[PBE0-D3(BJ)//ωB97X-D3(BJ)] dissociative electron ionisation of an isolated AsBr2 molecule giving neutral AsBr, Br⁺ and 2 outgoing electrons (remark: not checked against measurements): thermochemical threshold Eth(0 K) = 14.42 eV
[PBE0-D3(BJ)//ωB97X-D3(BJ)] gas-phase dissociative electron attachment e⁻ + SiCl3(OtBu) → SiCl2(OtBu) + Cl⁻ (remark: not checked against measurements): thermochemical threshold Eth(0 K) = 1.16 eV